r²SCAN+D3(BJ) predicts that Hf4 S3 Te5 [Cm] has an E_form of -1.30 eV per atom.